DFT results

CrCoPt$_{2}$ (space group P4/mmm), +3% (001) biaxial strain
functional: r2SCAN+SOC
net moment: 1.30 μB per atom

Ca$_{2}$MnSbO$_{6}$ (space group C2/m), shear strain of +1.2% between the [001] and [010] directions
functional: r²SCAN
remark: not the ground state
net moment: 0.40 μB per atom

Ti$_{2}$FeIr$_{2}$CuGa$_{2}$ (space group P$\bar{4}$m2), -1.5% (001) biaxial strain
functional: AM05
net moment: 0.00 μB per atom

MnPt$_{2}$Al (space group Cmmm), (010) biaxial strain, ε$_{∥}$ = +3%, ε$_{⊥}$ = 0
functional: GGA-PBEsol
remark: not the ground state
net moment: 1.07 μB per atom

CoLa$_{2}$C$_{2}$ (space group I4/mmm)
functional: PBEsol+SOC
net moment: 0.10 μB per atom

LaCr$_{2}$Si$_{2}$ (space group I4/mmm)
functional: r²SCAN
net moment: 0.00 μB per atom

RbLiIrF$_{6}$ (space group P312)
functional: GGA-PBEsol
net moment: 0.11 μB per atom

Mg$_{2}$MnGa$_{3}$ (space group R$\bar{3}$m)
functional: HSE
net moment: 0.00 μB per atom

MnB4 (space group Immm), -1.2% biaxial strain in the (100) plane
functional: r²SCAN
net moment: 0.13 μB per atom

MnS$_{6}$F$_{2}$ (space group C2/m), collinear AFM, moments changing sign from one (010) plane to the next
functional: BEEF-vdW
net moment: 0.00 μB per atom

Fe$_{4}$CoNi$_{2}$ (space group Fmm2), +3% (001) biaxial strain
functional: N12
net moment: 1.83 μB per atom

Sc3FeN (space group Pm-3m)
functional: MN15-L
net moment: 0.20 μB per atom

SmIr3B (space group Pm-3m), -1.5% biaxial strain in the (001) plane
functional: PBEsol+U+SOC
net moment: 0.99 μB per atom

BaKNiF$_{6}$ (space group P312)
functional: GGA-PBEsol
net moment: 0.11 μB per atom

Ta$_{2}$CrFe (space group P4$_{2}$/mmc)
functional: WC
net moment: 0.10 μB per atom

double perovskite La$_{2}$FeCoO$_{6}$ (space group R$\bar{3}$)
functional: HSE
net moment: 0.50 μB per atom